Co9ZnGa2 [P4/mmm], -3% biaxial strain in the (001) plane by r2SCAN meta-GGA -> density of states within about 0.4 eV of the Fermi level 0.995 states/eV per atom, spin polarisation near the Fermi level -73.78 %, largest spin moment on one atom 1.790 μB
La3Ag2NiGa2Sn [Ima2] by r2SCAN+rVV10 -> density of states within about 0.4 eV of the Fermi level 0.611 states/eV per atom, energy relative to the Amm2 order 2.997 meV/atom